Computed values

At the HSE06+SOC level, electrons in Ca3MoO6 in C2/m shows a maximum power factor divided by relaxation time at room temperature with a Seebeck coefficient magnitude of at least 100 μV/K of 14 ×10¹⁰ W/(m K² s). At the HSE06+SOC level, hole carriers in Ga2 Mg1 Te4 in I-4, tetragonal shows a maximum PF/τ at room temperature of 7.4 ×10¹⁰ W/(m K² s), a maximum PF/τ at 600 K of 20 ×10¹⁰ W/(m K² s) and a maximum PF/τ at 900 K of 35 ×10¹⁰ W/(m K² s). At the HSE06+SOC level, free carriers (electrons) in Al1 Si1 Te3 in P-31m, trigonal shows a maximum power factor divided by relaxation time at room temperature with a Seebeck coefficient magnitude of at least 100 μV/K of 11 ×10¹⁰ W/(m K² s). According to HSE06+SOC, hole carriers in Ba1 Ca2 Te3 in P-3m1, trigonal has a maximum PF/τ at room temperature of 4.7 ×10¹⁰ W/(m K² s), a maximum PF/τ at 600 K of 13 ×10¹⁰ W/(m K² s) and a maximum PF/τ at 900 K of 21 ×10¹⁰ W/(m K² s). According to HSE06+SOC, hole carriers in C1 Rh3 Sc1 in Pm-3m, cubic has a maximum power factor divided by relaxation time at 600 K with a Seebeck coefficient magnitude of at least 100 μV/K of 67 ×10¹⁰ W/(m K² s). At the r2SCAN+SOC level, free carriers (electrons) in As1 Sb1 Sn1 Zn1 in R3m, rhombohedral (remark: The undoped crystal's own electrons and holes change the coefficient by 10 μV/K or more up to 10¹⁹ per cm³ at 300 K, up to 10¹⁹ at 600 K and up to 10²⁰ at 900 K, and the second set's often at heavier doping and lower temperature too. Those values hang on the overlap, and on giving electrons and holes the same relaxation time. r2SCAN can close a real gap. HSE06 gives these bands a gap of 0.24 eV) shows a maximum power factor divided by relaxation time at 900 K with a Seebeck coefficient magnitude of at least 100 μV/K of 37 ×10¹⁰ W/(m K² s). According to r2SCAN+SOC, hole carriers in Ba3 F12 Sc2 in P4/mbm, tetragonal (remark: The holes are so heavy that they may hop rather than move in bands, which the calculation assumes) has a maximum PF/τ at room temperature of 5.7 ×10¹⁰ W/(m K² s), a maximum PF/τ at 600 K of 8.0 ×10¹⁰ W/(m K² s) and a maximum PF/τ at 900 K of 8.8 ×10¹⁰ W/(m K² s). At the r2SCAN+SOC level, free carriers (electrons) in rutile MgF2 shows a maximum PF/τ at room temperature of 3.1 ×10¹⁰ W/(m K² s), a maximum PF/τ at 600 K of 8.6 ×10¹⁰ W/(m K² s) and a maximum PF/τ at 900 K of 16 ×10¹⁰ W/(m K² s).